Simulation summary

formula & space group & case & measured & method & remark & result \\
\hline
Ga4TeSeS2 & - & neutral vacant S site (site 1 of 2) in a sheet, 32-site supercell, all Δμ = 0 relative to the elemental phases & - & MACE-MPA-0 (machine-learned potential) & - & defect formation energy 2.7 eV \\
normal spinel dimagnesium titanate & - & neutral vacant Mg site, 28-site supercell, all Δμ = 0 relative to the elemental phases & - & PBE & - & defect formation energy 8.6 eV \\
Ga2TeSe & R3m & sheet, 3 layers & - & PET-MAD-S 1.6+D3(BJ) (machine-learned potential) & - & cleavage energy 0.3 J/m2 \\
Y2ScInN4 & R-3m & - & - & PBE & - & theoretical smallest direct gap 1.511 eV \\
anhydrous cadmium sulfate & Cmcm & - & CdSO4 (Pmn21): formation enthalpy = -933.4 kJ/mol (single crystal, 298 K) & r2SCAN+D4 & doubtful: it includes the strain energy of another functional's geometry & energy of formation -1.6 eV/atom \\
Li2ClBr & P4/mmm & neutral interstitial H, 32-site supercell & - & HSE06@PBE & doubtful & theoretical widest gap near the Fermi level 3.329 eV \\
cubic boron monophosphide & - & (110)-oriented surface, t_film = 11.3 Å & - & HSE06 & - & ionization energy 6.0 eV \\
PdBaF4 & I4/mcm & neutral interstitial H, 24-site supercell, all Δμ = 0 relative to the elemental phases & - & PBEsol & doubtful: it includes the strain energy of another functional's geometry & defect formation energy 0.3 eV \\
cubic zinc monosulfide & - & (110)-oriented surface, t_film = 5.7 Å & bulk ZnS (sphalerite, F-43m): band gap = 3.6 eV & GLLB-SC & - & theoretical smallest direct gap 4.337 eV \\
Nb2HfCN2 & Immm & (001)-oriented surface, t_film = 18.8 Å & - & PBE & - & work function 3.3 eV \\
GaCu2BSe4 & I-4 & neutral vacant Ga site, 32-site supercell & - & LDA & - & mean outward shift of the defect site's first shell of neighbours -0.163 Å; largest shift of a host atom 0.166 Å \\
Na2Sn5Bi & I4/mmm & - & - & r2SCAN & - & theoretical band gap 0.0 eV \\